DFT results

[rev-vdW-DF2//r2SCAN+rVV10] amorphous SiO2 with 4.1×10¹⁴ OH/cm², (cyclopentadienyl)tris(dimethylamido)hafnium adsorbed on a full inhibitor layer of pivalic acid (bound by tBuCOOH + OH* → C5H9O2* + H2O; 2.8 per nm²), lateral cell area: 1.45 nm² (remark: not checked against measurements; one patch of a glass that a learned potential made; the slab has a lower form): energy of molecular adsorption, with negative values meaning bound = -0.83 eV
[HSE06-D3(BJ)//r2SCAN+rVV10] amorphous Si3N4 film surface with NH2 and NH site densities of 4.3 and 4.3 nm⁻², respectively, (1-ethyl-1,4-cyclohexadiene)(ethylbenzene)ruthenium adsorbed, lateral cell area: 1.16 nm² (remark: not checked against measurements; crowded by its periodic images; one patch of a glass that a learned potential made; the slab has a lower form): energy of molecular adsorption, with negative values meaning bound = -1.16 eV
[rev-vdW-DF2//r2SCAN+rVV10] clean TiN(100), tricarbonyl(cycloheptatriene)molybdenum adsorbed on a full inhibitor layer of butanal (bound by butanal → C4H7O* + ½ H2; 5.6 per nm²), lateral cell area: 1.78 nm² (remark: not checked against measurements; its electronic state is in doubt): energy of molecular adsorption, with negative values meaning bound = -0.53 eV
[r2SCAN+rVV10] clean Ru(0001) surface, (cyclopentadienyl)tris(dimethylamido)hafnium adsorbed on a full inhibitor layer of benzenethiol (bound by PhSH → C6H5* + S* + ½ H2; 1.9 per nm²), lateral cell area: 1.57 nm² (remark: not checked against measurements): energy of molecular adsorption, with negative values meaning bound = -0.95 eV